Calculated properties

When one impact of a neutral 5 eV Ar atom on graphite(0001) surface (incident at 60° from the normal, on a line that passes 1.62 Å from C at the top and 0.99 Å from C at the top, slab at 0 K) is calculated with r2SCAN molecular dynamics (remark: the total energy wasn't well conserved; one trajectory, not a mean), the energy of the most energetic C recoil in the target is 0.24 eV.